Calculated properties

tetragonal Al2GeSe (space group I-42d, #122)
functional: HSE06+D3
computed band gap: 1.7 eV

orthorhombic Na2NiF4 (space group Pbam, #55), ion: F, by: vacancy, directions: 1
functional: HSE06 (on a learned potential's structures, which DFT didn't relax again where its forces were small, with any size correction from that potential's own relaxations, and in HSE06's lattice)
migration barrier for F by vacancies along the easiest path, by HSE06: 0.459 eV